Simulation summary

We ran HSE on an oxygen-site vacancy paired with a substitutional lanthanum impurity at the hafnium site (V(O)–La(Hf)) in monoclinic HfO2 (charge -2, spin 1/2, on the O site with 3 Hf at a mean 2.08 Å, about C1 symmetry) and found that its net unpaired spin on all hafnium atoms combined is 0.61 electrons, its net unpaired spin on all lanthanum atoms combined is 0.03 electrons and its net unpaired spin on all oxygen atoms combined is 0.36 electrons.